r²SCAN gives Rb2NdPuO6 [Fm-3m] an energy of formation of -2.66 eV per atom.
r²SCAN gives YRhH6 [R-3m] an energy of formation of -0.46 eV per atom.
r²SCAN+rVV10 gives B8P4Br6 [P-1] an energy of formation of -0.20 eV per atom.
r²SCAN predicts that Ti5NbRh4 [P4/mmm] has an energy of formation of -0.65 eV per atom.
r²SCAN predicts that PbAl2Ti2O8 [P-3] has an energy of formation of -2.94 eV per atom.
r²SCAN gives La2Pd2Pb [P4/mbm] an energy of formation of -0.91 eV per atom.
r²SCAN predicts that Fe2Rh4ZnAl [P4/mmm] has an energy of formation of -0.60 eV per atom.
r²SCAN predicts that YAg2InS4 [Imma] has an energy of formation of -1.01 eV per atom.
r²SCAN gives Cu3AmTe3 [R-3] an energy of formation of -0.54 eV per atom.
r²SCAN+rVV10 gives NaBiZnTe3 [P2_1/m] an energy of formation of -0.54 eV per atom.
r²SCAN gives SrAg8Zn4 [I4/mmm] an energy of formation of -0.14 eV per atom.
r²SCAN+U predicts that Co2Cr3O12 [Pbcn] has an energy of formation of -1.42 eV per atom.
r²SCAN+rVV10 predicts that Fr2Mn3S4 [Ibam] has an energy of formation of -1.31 eV per atom.
r²SCAN gives UCr2Si2 [I4/mmm] an energy of formation of -0.39 eV per atom.
r²SCAN gives ordered Na1.5Li0.5Se [P-4m2] an energy of formation of -1.27 eV per atom.
r²SCAN predicts that Ba3Pd3Au2 [Cmcm] has an energy of formation of -0.65 eV per atom.